Calculated properties

Formula, System, Functional, Remark, Result
free-standing (210) slab of antipolar orthorhombic (Pbca) ZrO2 with 8 cation layers, "indexed with a = 10.1 Å, b = 5.3 Å, c = 5.1 Å, coverage of 3 H2O per 74 Å² on each surface", r²SCAN+rVV10, not checked against measurements, average M–OH bond length for surface OH coordinated to 3 cations 2.30 Å; mean QTAIM charge of surface OH with 3 nearest-neighbour cations -0.70 e
free-standing (110) slab of monoclinic (P21/c) Hf0.5Zr0.5O2 with 8 cation layers, "Hf and Zr on alternating planes, each surface covered with 3 HCl per 38 Å² cell", r²SCAN+rVV10, not checked against measurements; sensitive to the arrangement of H, average bond length of 3-fold cation-coordinated OH at the termination with the higher vacuum level 2.27 Å; avg. Bader charge of 3-fold cation-coordinated OH on the slab face with higher E_vac -0.68 e; average cation–H2O bond length for H2O coordinated to 1 cation on the higher-vacuum-level face 2.16 Å; average Bader charge q(H2O) at sites with 1 nearest-neighbour cation on the face of higher vacuum level -0.01 e